First-principles data

formula; symmetry; case; functional; result
Mg₂GeSiN₄; Pc; +1.5% uniaxial strain along [010], other dimensions held; PBE; "mean distance to the closest neighbouring atom 1.860 Å; shortest bond length from Mg to its first coordination sphere 2.080 Å; maximum distance from Mg to its first-shell neighbors 2.139 Å"
In₃AlN₂Sb₂; Pmm2; -2.4% uniaxial strain along [010], other dimensions held; PBEsol; "mean distance to the closest neighbouring atom 2.250 Å; shortest bond length from Sb to its first coordination sphere 2.670 Å; maximum distance from Sb to its first-shell neighbors 3.299 Å"